DFT results

compound; space group; case; theory; result
BaCaTi2O6; Fm-3m; -1.5% biaxial strain parallel to (111); r²SCAN; "unit cell dimension a 7.803 Å; crystallographic density Dx 5.163 g/cm3; mean nearest-neighbour distance 2.108 Å; minimum distance from O to its nearest neighbors 1.950 Å; distance from oxygen to the furthest atom in its first coordination sphere 1.951 Å; ε⊥ (normal to the (111) plane) 0.947 %"
W2Mo2S5Se3; P3m1; +3.6% biaxial strain parallel to (0001); HSE06; calculated band gap 0.00 eV